DFT results

With SevenNet-l3i5 (machine-learned potential), we obtain for LaNbO<sub>6</sub>Sn<sub>2</sub> in Fm-3m, cubic (remark: without LO-TO splitting) a highest-frequency Γ mode without LO–TO splitting of 795 cm⁻¹.

Calculations on CdBe4S3Se2 in R3m with HSE03 yield a theoretical minimum vertical band gap of 2.928 eV.